Q: What does mTASK give for a (001) film of LaRhAl2 (about 11 Å thick (on the ordered crystal's own axes))?
A: The density of states within about 0.2 eV of the Fermi energy is 0.542 states/eV per atom.

Task: estimate the DFT (LDA) result for SnSc2N (P6_3/mmc, no. 194).
Answer: density of states within about 0.2 eV of the Fermi energy 0.311 states/eV per atom

Task: estimate the DFT (LDA) result for the (110) surface of Ca2AuGa (P4/mmm) (10.1 Å film).
Answer: density of states within about 0.2 eV of the Fermi energy 0.620 states/eV per atom

Task: estimate the DFT-HSE06 result for Cu5ScY4 (P4/mmm, no. 123).
Answer: density of states within about 0.2 eV of the Fermi energy 0.509 states/eV per atom

Task: estimate the DFT-r2SCAN result for TaTi(100) (Cmmm, no. 65) (4.6-Å-thick slab) (remark: doubtful).
Answer: density of states within about 0.2 eV of the Fermi energy 1.636 states/eV per atom

Task: estimate the DFT-HSE06 result for Zn2CuBa(11-20) (R-3m, no. 166) (4.3-Å-thick slab).
Answer: density of states within about 0.2 eV of the Fermi energy 0.613 states/eV per atom

Q: What does DFT-r2SCAN give for the (101) surface of VSn2 (I4/mcm) (4.1 Å film)?
A: The density of states within about 0.2 eV of the Fermi energy is 0.568 states/eV per atom.

Q: What does r²SCAN+SOC give for AlMo5Nb6(001) (Immm, no. 71) (13.6-Å-thick slab)?
A: The density of states within about 0.2 eV of the Fermi energy is 0.780 states/eV per atom.

Q: What does DFT-r2SCAN give for the (010) surface of VHf3NbC5 (Imm2) (9.0 Å film)?
A: The density of states within about 0.2 eV of the Fermi energy is 0.204 states/eV per atom.

Task: estimate the DFT (LDA) result for SiC(010) (Cm, no. 8) (7.4-Å-thick slab).
Answer: density of states within about 0.2 eV of the Fermi energy 0.361 states/eV per atom

Q: What does HSEsol give for a (100) film of SrScIn (about 7 Å thick (on the ordered crystal's own axes))?
A: The density of states within about 0.2 eV of the Fermi energy is 0.689 states/eV per atom.

Q: What does DFT-PBEsol give for a (001) thin film of CeSbTe (thickness ≈ 9 Å)?
A: The density of states within about 0.2 eV of the Fermi energy is 3.239 states/eV per atom, the electron spin polarization in an energy window around EF is 88.93 % and the maximum local spin moment is 0.646 μB.